Simulation summary

Compound & Space group & System & Functional & Remark & Result \\
\hline
CCHCHCHCH ring adsorbed on the silicon-terminated (10-11) face of hexagonal MoSi₂ & - & - & rev-vdW-DF2 & this method missed its lab check & reaction energy of formation from gaseous CH₄ and gaseous H₂ 5.20 eV \\
monoclinic O₂Zr & - & Si_Zr–Ti_Zr center, charge -1, spin 1/2, about C1 symmetry, nucleus: O with 1 Ti at 2.12 Å and 3 Zr at 2.14 to 2.26 Å, 2.12 Å from the atom with the most spin & r2SCAN on HSE06 geometries & in a test radical the isotropic part was over 25% off the all-electron value & ¹⁷O isotropic hyperfine coupling constant 1.19 MHz; anisotropic ¹⁷O hyperfine coupling constant b (A∥ = a + 2b) -2.46 MHz \\
amorphous multicomponent oxide with In, Ga and Zn cations in a mole ratio of 1:4:1 & - & O atom (bonded to 1 In and 2 Ga; 3.39 Å from the defect) at interstitial H (charge -1; as a hydroxyl; nearest metals Ga at 2.4 Å, Ga at 2.6 Å, Zn at 2.7 Å, Ga at 2.8 Å and In at 3.0 Å) & HSE06 on r2SCAN geometries & such values missed their lab check; a learned potential made the glass; it may ionize in a larger cell; metals trap two of the electrons, and in HSE06 such forms are almost never as stable as charge +1 & ¹⁷O C_Q 5.84 MHz \\
(010) facet of YF₃ & - & reaction YBr* + 2 F* → Y vacancy + YF2Br(g) at a top Y atom (originally bonded to 8 F), 1.66 nm² supercell & rev-vdW-DF2//r2SCAN+rVV10 & not checked against measurements & ΔE_des of the etch product 5.48 eV \\
all-amorphous SiO₂-on-InGaZnO₄ stack & - & O atom (bonded to 2 Zn at 1.94 to 2.06 Å, 1 Ga at 1.97 Å and 1 In at 2.14 Å; 2.8 Å from the defect's centre; 3.4 Å into the amorphous InGaZnO4 from the interface) at an O vacancy with added N (charge -1; 0.9 Å into the amorphous InGaZnO4 from the interface) in a stack & r2SCAN ΔSCF on HSE06 geometries & atoms' shifts narrowly missed their lab check; one small model of the interface & oxygen 1s binding energy minus its average over the interior of the amorphous InGaZnO₄ lacking the defect -0.56 eV \\
one excess H₂O, molecular or hydrolysed into two hydroxyls, in a-InGaO (In:Ga = 1:5) & - & at a site beside a void where it rests at charge 0 as two hydroxyls, with O bonded to Ga at 1.92 Å, In at 2.15 Å, and O bonded to Ga at 1.95 Å, In at 2.18 Å & DD-PBE0 & a learned potential made the glass; not checked against measurements, and a related check on crystals missed; one site in one model; includes a lasting rearrangement of the glass & energy of two hydroxyls relative to the intact molecule -0.23 eV \\
diamond cubic Si & Fd-3m & Ga on Si's site next to interstitial Cr, charge +1, spin 2, about Cs symmetry, nucleus: Cr with 1 Ga at 2.46 Å and 9 Si at 2.52 to 2.82 Å, part of the defect and with the most spin & HSE06 & not checked against measurements & ⁵³Cr quadrupole coupling constant 17.6 MHz; EFG asymmetry parameter η 0.29 \\
a single Mo adatom on bare InP(110) & - & including any reaction with the surface & rev-vdW-DF2 & the same calculation in r2SCAN+rVV10 missed its lab check; an atom lies within the surface; it reacts with the surface, and a lower structure may well be missing & energy released on adsorbing a free atom from vacuum (positive if exothermic) 4.89 eV \\
wurtzite AlN & P6₃mc & Mg_Al–Zr_Al center, charge -1, spin 1/2, about Cs symmetry, nucleus: Zr with 5 N at 1.99 to 2.73 Å, part of the defect and with the most spin & r2SCAN on HSE06 geometries & hardly checked against measurements for such a metal; much of the isotropic part may be the PAW potential's error; the isotropic part is numerically unsure by about 3 MHz; the orbital term is left out, and may be large; the isotropic part lacks core polarization; in a test radical the isotropic part was over 25% off the all-electron value & isotropic ⁹¹Zr HFCC 79.5 MHz \\
Al(CH₃CH(CH₂)CH₃)2Cl/Ni₂Al₃(10-11) (Al-terminated) & - & - & rev-vdW-DF2 & - & shortest bond from adsorbate Al to surface Al 2.67 Å; nearest-neighbour Cl_ads–Al_surf distance 2.35 Å; intramolecular Al–C bond length of the adsorbed species 2.00 Å; r(C–C) within the adsorbate 1.53 Å; intramolecular Al–Cl bond length of the adsorbed species 2.41 Å \\
monoclinic HfO₂ & - & La_Hf–Cuᵢ center, charge -1, spin 1/2, about C1 symmetry, nucleus: Cu with 3 O at 1.94 to 2.23 Å and 4 Hf at 2.59 to 2.77 Å, part of the defect and with the most spin & PBEsol on HSE06 geometries & this charge is never the stable one & ∫(ρ↑ − ρ↓) dV over the atom's Voronoi cell 0.261 electrons \\
hydroxylated hexagonal La₂O₃(0001) at a coverage of 10.0 OH per nm² & - & loss peak (mostly the O-H stretch of weakly hydrogen-bonded OH bonded to three La; the higher in wavenumber of 2 such) in the infrared difference spectrum (after less before, reacting groups only, field normal to the surface, 20 cm-1 line width) of the step O-HfCl3* + H2O → O-HfCl2(OH)* + HCl (earlier: HfCl4 binds at O-H and loses Cl as HCl), 1.2 nm² surface cell & r2SCAN+rVV10 & such values missed their lab check in r2SCAN+rVV10; one of several forms of this termination; the product may have lower forms & harmonic wavenumber 3740 cm-1 \\